formula; space group; case; lab value; theory; remark; result
Ba₂GaVO₆; Fm3̄m, cubic; -; -; PET-OMAD-S (machine-learned potential); -; volume 12.2 Å3/atom
AlB3P2As2; P3m1; -; -; HSEsol; -; "C33 363.4 GPa; C44 72.60 GPa; Poisson's ratio (Voigt–Reuss–Hill average) 0.215; calculated Vickers hardness (empirical relation) 13.58 GPa; longitudinal wave velocity of the polycrystalline aggregate 7.938 km s⁻¹; isotropic aggregate VS 4.782 km s⁻¹"
Zn2Ga2O5; R3m; -; -; r2SCAN+D4; -; formation energy -1.88 eV atom⁻¹
BiNbO4; C2/c; -2% biaxial strain in the (001) plane; unstrained BiNbO4 (phase not stated): band gap 3.5 eV; HSE06; -; calculated band gap 3.72 eV
Ga₃B₂P₃Sb₂; R3m, rhombohedral; -; -; r2SCAN; -; electronic DOS in a window of about ±0.2 eV centered on the Fermi energy 0.104 states/eV per atom
MgSn2As2; Cmc21; -; -; PBEsol; -; volume 24.2 Å3/atom
AlGa₂PAs₂; I4̄m2, tetragonal; -; -; r2SCAN; without LO-TO splitting; top zone-centre optical mode 395 1/cm
Sn₃Si₅GeC₃; Cm, monoclinic; +3% biaxial strain in the (001) plane; -; PET-OMAD-S (machine-learned potential); -; "total energy per atom referenced to zero strain 21.38 meV per atom; average in-plane stress (tensile positive) 5.979 GPa"